Simulation summary

## tetragonal BaPd2Sb2 (I4/mmm, tetragonal), after r2SCAN structural relaxation
r²SCAN+SOC results
remark: without dispersion, so weakly bound layers or chains may lie too far apart
ρ₀λ product along a (constant mean free path approximation): 17.9 ×10⁻¹⁶ Ω m²
product of bulk resistivity and electron mean free path for current along c, with constant mean free path: 13.5 ×10⁻¹⁶ Ω m²
resistivity scaling figure of merit ρλ (constant-λ approximation, from orientation-averaged σ): 16.1 ×10⁻¹⁶ Ω m²